{"formula": "CdSn4Te5 (cadmium tin telluride)", "sg": "I4/mmm, #139", "case": "(001) surface, 15.5 Å film", "xc": "BEEF-vdW", "average DOS within approximately ±0.2 eV of the Fermi level [states/eV per atom]": 0.142}
{"formula": "CrRh2Te4", "sg": "C2/m", "case": "(110) surface, 7.5 Å film", "xc": "HSE06 hybrid DFT", "calculated band-gap energy [eV]": 0.0}
{"formula": "A-site-ordered perovskite Al4Mn3YO12", "case": "Cd at the Mn position (CdMn), 1 in 6", "xc": "r2SCAN meta-GGA", "remark": "not the ground state; doubtful: the moment doesn't fit the electron count, so bands are partly filled on this k-mesh", "net magnetic moment of the simulation cell (spin only) [μ_B]": 19.71, "maximum atom-resolved spin moment [μ_B]": 3.775}
{"formula": "ordered Mg0.4Zn0.6S0.2Te0.8", "sg": "R3m, #160", "xc": "PET-OMat-S+D3(BJ) (machine-learned potential)", "lowest zone-center optical phonon frequency (negative if imaginary) [1/cm]": 24.60}
{"formula": "Pd7GaAs2 (palladium gallium arsenide)", "sg": "I4/mmm, #139", "xc": "MACE-MPA-0 (machine-learned potential)", "heat of formation [eV per atom]": -0.4}
{"formula": "Mg-La-Sn compound MgLaSn", "sg": "P31m, #157", "case": "neutral Sn monovacancy (VSn) (next to 3 La and 6 Mg), 27-atom cell", "xc": "DFT (PBEsol)", "average DOS within approximately ±0.4 eV of the Fermi level [states/eV per atom]": 0.776}
{"formula": "Zr-Mn-Cu-Au compound Zr12Mn2CuAu", "sg": "Cmmm, #65", "xc": "PET-OMat-S (machine-learned potential)", "average volume per atom [Å³ per atom]": 20}
{"formula": "Hg2ZnSTe2", "sg": "P3m1", "case": "(11-20) surface, 6.5 Å film", "xc": "PET-MAD-S 1.6 (machine-learned potential)", "specific surface energy [J/m2]": 0.2}
{"formula": "Sr-Pt-Ga compound SrPt3Ga2", "sg": "P6/mmm, #191", "xc": "HSE06 hybrid DFT", "arithmetic mean of the Voigt and Reuss shear moduli [GPa]": 69.64, "isotropic Young's modulus in the Voigt–Reuss–Hill (VRH) scheme [GPa]": 178.9, "stiffness matrix element C11 [GPa]": 225.3, "stiffness matrix element C12 [GPa]": 77.66, "stiffness matrix element C13 [GPa]": 94.50, "stiffness matrix element C33 [GPa]": 269.4}
{"formula": "HfAg3S4 (hafnium silver sulfide)", "sg": "P-43m, #215", "case": "Zr at the Hf position (ZrHf), 1 in 4", "xc": "r2SCAN+SOC", "average DOS within approximately ±0.4 eV of the Fermi level [states/eV per atom]": 0.687}
{"formula": "AgNiO2 (silver nickel oxide)", "case": "(100)-oriented film, about 10 Å thick (on the ordered crystal's own axes), with Se for the outermost O", "xc": "HSE06 hybrid DFT", "remark": "doubtful", "workfunction [eV]": 5.0}
{"formula": "Al2Ga3N2Sb3", "sg": "Cm, #8", "case": "(010) surface, 5.7 Å film", "xc": "vdW-DF3-opt2", "conduction band minimum below the vacuum level [eV]": 4.5}
{"formula": "Ta3B2", "sg": "P4/mbm", "case": "Sc substituting for Ta (12-fold site), 1 in 18", "xc": "SCAN", "remark": "doubtful: it includes the strain energy of another functional's geometry", "substitution energy E_sub [eV]": 1.3}
{"formula": "Bi3Sc8AsTe4", "sg": "R-3m, #166", "case": "neutral antisite Bi on the Te sublattice (BiTe) (site 2 of 2), 32-atom cell, from the pure elements", "xc": "DFT (PBEsol)", "E_form [eV]": 0.9}
{"formula": "Ca-Cu-Zn-Ga compound Ca2Cu3ZnGa4", "sg": "P-4m2, #115", "case": "neutral antisite Ga on the Cu sublattice (GaCu) (5-fold site), 30-atom cell", "xc": "r2SCAN meta-GGA", "average DOS within approximately ±0.4 eV of the Fermi level [states/eV per atom]": 0.372}
{"formula": "Re2S3Se", "sg": "P-1", "xc": "HSE06+D3(BJ)", "calculated minimum direct band gap [eV]": 1.695, "mh* (harmonic average over directions) [m₀]": 1.189}